Simulation summary

Formula, System, Functional, Remark, Barrier height from the adsorbed reactant to the transition state [eV]
reaction Ru(cod)(CO)3* → Ru(cod)(CO)2* + CO* on Ru(0001) precovered with 7.5 O per nm², "1.59 nm² cell, cod: 1,5-cyclooctadiene", optB88-vdW//rev-vdW-DF2, "the same calculation in rev-vdW-DF2 missed its lab check on clean surfaces' barriers; a ligand is bound by another atom than usual; the barrier may be far too high, as the path may not begin at the reactant's lowest pose", 0.36
the reaction RhCl(CO)2* → Rh(CO)2* + Cl* on Rh(111) precovered with 11.9 Al per nm², 1.01 nm² cell, r²SCAN+rVV10//rev-vdW-DF2, the same calculation in rev-vdW-DF2 missed its lab check on clean surfaces' barriers; a bond is so stretched that an adsorbate may be little more than its pieces; an adsorbed state may be short-lived; it may split as it lands; the search may have missed a lower arrangement of the layer; the slab's lower magnetic state isn't used, 0.04
BH2OC(CH3)(CHC(CH3)(O))* → BH2* + acac* on Ir(100), acac: acetylacetonate, r²SCAN+rVV10//rev-vdW-DF2, "the same calculation in rev-vdW-DF2 missed its lab check; a bond is so stretched that an adsorbate may be little more than its pieces; a lower, chelated state may have been missed; the barrier may be far too high, as the path may not begin at the reactant's lowest pose; a reactant or product has no intact minimum; further bonds break past the saddle", 1.40